NbTe4Zr in No. 164 | DFT-HSE06 | electronic DOS in a window of about ±0.4 eV centered on the Fermi energy 0.403 states/eV per atom